DFT results

| formula | symmetry | case | experimental value | functional | remark | static dielectric constant |
|---|---|---|---|---|---|---|
| hexagonal LaCl3 | P63/m | -2.4% biaxial strain in the (0001) plane | unstrained LaCl3 (hexagonal, P63/m): static permittivity 9.56 (single crystal, along c, 82 K, IR reststrahlen reflection fit) | PBEsol | - | 9.1 |
| trigonal Mg₄SnSiO₈ | P3m1, No. 156 | +1.5% uniaxial strain along [0001] | - | PBEsol | - | 11.4 |
| tetragonal ZrGeO₄ | P4̄2₁m, No. 113 | - | - | PBEsol | - | 41.9 |
| zinc-blende AlP | F4̄3m, No. 216 | - | static permittivity 9.8 (300 K) | PBEsol | - | 10.5 |
| trigonal AsI₃ | P3̄1m, No. 162 | - | AsI3 (D0_5, trigonal, R-3): static permittivity 5.4 (at 375 MHz) | PBE+D3(BJ) | - | 21.7 |
| monoclinic HfZrTi₂O₈ | Cm, No. 8 | - | - | PBEsol | - | 20.5 |
| otavite (CdCO₃) | R3̄c, No. 167 | - | - | PBEsol | - | 10.1 |
| cubic CsCaH₃ | Pm3̄m, No. 221 | +1% biaxial strain in the (111) plane | - | LDA | - | 9.8 |
| cubic Al₄As₃P | P4̄3m, No. 215 | - | - | PBEsol | doubtful | 11.3 |
| cubic Mg₄ZrN₄ | P4̄3m, No. 215 | - | - | PBE | - | 12.2 |
| tetragonal Mg₂SnSiN₄ | I4̄, No. 82 | - | - | LDA | - | 9.1 |
| hexagonal Li3Sb | P63/mmc | - | - | PBE | - | 12.6 |
| AgCu3O2 | R-3m | at 8 GPa | - | PBEsol | doubtful | 12.3 |
| cubic K₄SnTe₄ | P4̄3m, No. 215 | - | - | PBEsol | doubtful | 9.3 |
| orthorhombic MgZn₃S₄ | Pmm2, No. 25 | - | - | PBE | - | 8.7 |
| CuAu-ordered GaAlN₂ | P4̄m2, No. 115 | +4.5% shear strain between [110] and [001] | - | PBEsol | - | 9.4 |